Calculated properties

Compound; Symmetry; System; Method; Remark; Result
w-aluminium nitride; -; Ti substituting for Al, charge state +1; PBEsol; -; "minimum principal value of the onsite force-constant tensor Φii of the titanium atom 24.5 eV/Å²; intermediate principal value of the onsite force-constant tensor Φii of the titanium atom 30.3 eV/Å²; Ti self-force constant along the stiffest principal axis 30.3 eV/Å²"
baddeleyite-type hafnium(IV) oxide; -; Ti substituting for Hf, zero net charge; HSE06; -; "minimum principal value of the onsite force-constant tensor Φii of the titanium atom 17.7 eV/Å²; intermediate principal value of the onsite force-constant tensor Φii of the titanium atom 19.3 eV/Å²; Ti self-force constant along the stiffest principal axis 21.3 eV/Å²"
diamond cubic elemental silicon; Fd3̄m; substitutional Ti dopant, zero net charge; PBEsol; from a small supercell, whose images affect the defect strongly; onsite force constant Φii of the titanium atom along any direction 10.2 eV/Å²